Simulation summary

According to MEAM (force field), intermetallic V$_4$Pd (Fmmm) has an average volume per atom of 14 Å3/atom.
According to r2SCAN+rVV10, magnesium silver indium selenide (Mg$_2$AgInSe$_4$) (Cm) has an average volume per atom of 27 Å3/atom.
According to rev-vdW-DF2, TaSn3TeS5Se2 (Pm) has an average volume per atom of 25 Å3/atom.
According to r2SCAN+rVV10, Ta4W4Mo3 (C2/m) has an average volume per atom of 16 Å3/atom.
According to PET-OMat-S (machine-learned potential), Ni$_6$Au$_2$Sn$_4$BiSb (P1) has an average volume per atom of 18 Å3/atom.
According to mBEEF, SnSi$_2$Ge$_3$ (C222$_1$) has an average volume per atom of 23 Å3/atom.
According to SevenNet-0 (machine-learned potential), barium niobium chromium oxide (Ba$_3$Nb$_2$CrO$_9$) (P$\bar{3}$m1) has an average volume per atom of 14 Å3/atom.
At the MACE-MPA-0 (machine-learned potential) level, intermetallic Hf$_5$Zn$_3$ (P4/mmm) shows an average volume per atom of 19 Å3/atom.
According to DFT (PBEsol), intermetallic SrAgGa$_6$ (P4/mmm) has an average volume per atom of 20 Å3/atom.
At the MACE-MPA-0 (machine-learned potential) level, intermetallic FeCo$_5$Ga$_6$ (Immm) shows an average volume per atom of 12 Å3/atom.
According to HSE06 hybrid DFT, intermetallic Pd$_2$Au$_{12}$AlIn (Cmmm) has an average volume per atom of 17 Å3/atom.
According to r2SCAN meta-GGA, Al$_2$GaPAs$_2$ (Imm2) has an average volume per atom of 22 Å3/atom.
At the DFT-LDA level, barium scandium lead oxide (Ba$_6$ScPbO$_2$) (Fm$\bar{3}$m) shows an average volume per atom of 31 Å3/atom.
According to DFT (PBEsol), Hg2SeTe (I-42d) has an average volume per atom of 32 Å3/atom.
At the DFT (PBEsol) level, ZrNbTa2SiGe (Imm2) shows an average volume per atom of 17 Å3/atom.
At the SevenNet-0 (machine-learned potential) level, V2Mo (I4/mmm) shows an average volume per atom of 14 Å3/atom.